- monoclinic BiSb5Te9 (space group No. 8), ultrathin sheet, 1L: r2SCAN+D3(BJ) cleavage energy 0.3 J/m2
- rhombohedral niobium(IV) selenide (space group No. 166), ultrathin sheet, 1L: optB88-vdW cleavage energy 0.4 J/m2
- In2Sb2Se3Te3 (space group Cm), sheet, 2 layers: PET-MAD-S 1.6+D3(BJ) (machine-learned potential) cleavage energy 0.4 J/m2
- orthorhombic boron monophosphide (space group No. 42), ultrathin sheet, 1L: rev-vdW-DF2 cleavage energy 0.3 J/m2
- alpha-SnO (space group P4/nmm), sheet, 1 layer: r2SCAN+rVV10 cleavage energy 0.5 J/m2
- 2H-tantalum disulphide (space group No. 194), ultrathin sheet, layer count 4: PBE+D3(BJ) cleavage energy 0.6 J/m2
- monoclinic ordered GaTe0.5Se0.25S0.25 (space group No. 8), ultrathin sheet, layer count 2: PET-OMat-S+D3(BJ) (machine-learned potential) cleavage energy 0.3 J/m2
- 2H-vanadium(IV) sulfide, ultrathin sheet, layer count 3: PBE+D3(BJ) cleavage energy 0.6 J/m2
- alpha-dibismuth tritelluride, ultrathin sheet, layer count 2: r2SCAN+rVV10 cleavage energy 0.3 J/m2
- rhombohedral Hf2ZrSe6 (space group No. 148), ultrathin sheet, 1L: PBE+D3(BJ) cleavage energy 0.4 J/m2
- orthorhombic germanium(II) telluride (space group No. 72), ultrathin sheet, 1L: DFT-LDA cleavage energy 0.1 J/m2
- rhombohedral GeSb2STe3 (space group No. 160), ultrathin sheet, layer count 2: DFT-LDA cleavage energy 0.5 J/m2